Simulation summary

Calculations on gas-phase NH3 activation by Ni(PF3)3 through oxidative addition to yield NiH(NH2)(PF3)3 with ωB97M-V//ωB97X-D3(BJ) yield a κ_Eckart at 100 °C for the highest TS on the triplet path of 3.8, a κ_Eckart at 200 °C for the highest TS on the triplet path of 2.1, a κ_Eckart at 300 °C for the highest TS on the triplet path of 1.7 and a κ_Eckart at 400 °C for the highest TS on the triplet path of 1.4.
With HSE06-D3(BJ)//r²SCAN+rVV10, we obtain for the etch step (*N)2(*NH)SiCl + HF(g) + NH3(g) → (*N)2(*NH)SiF + HCl(g) + NH3(g) (HF replacing Cl, with NH3 as the proton's relay) on Cl/NH-terminated β-Si3N4(0001) (6.0 Cl/nm², 6.0 NH/nm²) (simulation box with 1.50 nm² in-plane area) (remark: r2SCAN+rVV10 missed its lab check on barriers; a higher saddle may lie on the way; the saddle covers only a later part of the step) an energy barrier from the adsorbed reactants to the transition state of 1.00 eV, a ΔETS vs. isolated reactants of 0.14 eV and an overall energy barrier (largest increase from any state to a subsequent one, including desorption) of 1.00 eV.
Calculations on the removal of one surface atom as CH2(g) on H/diamond(100), coverage 11.9 H nm⁻², adsorbed on the clean 2×1 reconstruction with symmetric dimers (periodic surface cell, 1.01 nm² in area) with r²SCAN+rVV10 (remark: not checked against measurements; an upper bound; r2SCAN+rVV10's magnetism here may be an artefact) yield a removal energy at the easiest site found, with any ligands taken from the surface of 9.91 eV.
With optB88-vdW//rev-vdW-DF2, we obtain for Rh(hfac)(CO)2 adsorbed on Rh(211) (hfac: hexafluoroacetylacetonate) (remark: the same calculation in rev-vdW-DF2 missed its lab check on binding energies) a harmonic Gibbs free energy of adsorption at 10 Pa and 200 °C of -2.59 eV, a harmonic Gibbs free energy of adsorption at 10 Pa and 300 °C of -2.30 eV and a harmonic Gibbs free energy of adsorption at 10 Pa and 400 °C of -2.02 eV.